Simulation summary

[PET-OMAD-S (machine-learned potential)] La3PSe2 (space group C2/m): volume = 27.2 Å³/atom
[r2SCAN meta-GGA] δ-AuSn (space group P6_3/mmc): phonon-limited resistivity at 300 K = 11.9 μΩ cm; vs experimental value: resistivity 10 μΩ cm (nickel arsenide structure, 298 K, approximate)
[DFT (PBEsol)] ordered Cd0.4Hg0.6Te (space group R3m): bulk modulus = 42 GPa
[DFT-LDA] ordered AgBr0.75Cl0.25 (space group Amm2): mean electron effective mass = 0.19 m_e
[r2SCAN meta-GGA] ordered Ge0.2Si0.8 (space group I-4m2), under 1.5 GPa pressure: lowest optical phonon at the zone centre (negative if imaginary) = 88.94 cm⁻¹
[DFT (PBEsol)] Sc3As2Bi (space group P-3m1): formation energy = -1.18 eV/atom
[DFT-LDA] MgMnCr4Se8 (space group F-43m) (remark: doubtful: it includes the strain energy of another functional's geometry): formation energy = -0.41 eV/atom
[EAM (force field)] TiTaWMo (space group Pmmm): shear modulus (Hill average) = 93.61 GPa, Young's modulus (Hill average) = 245.2 GPa, Poisson's ratio (Hill average) = 0.309, longitudinal speed of sound in a polycrystal = 5.166 km/s, transverse speed of sound in a polycrystal = 2.713 km/s, elastic Debye temperature = 354.1 K
[mTASK] CdHgTeSe (space group Cm): mean electron effective mass = 0.07 m_e
[r2SCAN meta-GGA] BaHgO2 (space group P63/mmc): formation energy = -1.78 eV/atom
[DFT (PBEsol)] HfWO4 (space group I4_1md): lowest optical phonon at the zone centre (negative if imaginary) = 70.07 cm⁻¹
[r2SCAN meta-GGA] In3AlSb2As2 (space group C2): mean distance from the Sb site to its 4 nearest neighbours = 2.783 Å
[r2SCAN meta-GGA] Zr4Rh4BiSb3 (space group P-43m): hole mass (harmonic mean over directions) = 0.386 m_e, highest zone-centre vibration of the computed cell = 221.9 cm⁻¹, energy of mixing from ZrRhSb and ZrRhBi in the F-43m structure = 1.630 meV/atom
[PET-OMAD-S (machine-learned potential)] Tl4As3Bi (space group Amm2): bulk modulus = 39 GPa
[M06-2X] K2FCl (space group R-3m): theoretical band gap = 8.16 eV
[PBEsol+DMFT] TaNb2WP4 (space group Pmm2): largest lasting moment of a d shell in the paramagnet = 0.077 μB, largest instantaneous moment of a d shell = 1.713 μB, mass enhancement of the quasiparticles = 1.036